Simulation summary

Compound & Symmetry & Functional & Remark & Result \\
\hline
Ti3Pd5 & P4/mmm & r²SCAN & - & mean atomic volume 15.4 Å^3/atom \\
C$_{10}$H$_{6}$N$_{4}$O$_{4}$ & #69 & PET-MAD-S 1.6+D3(BJ) (machine-learned potential) & without LO-TO splitting & highest Γ-point phonon frequency 3190 1/cm \\